DFT results

AlGa₂Ni₂(112̄0) [#164], slab thickness = 4.0 Å | PBEsol | average DOS within approximately ±0.2 eV of the Fermi level 0.679 states/eV per atom
La₃N₆W₂(101) [#139], slab thickness = 11.7 Å | r2SCAN | average DOS within approximately ±0.2 eV of the Fermi level 0.242 states/eV per atom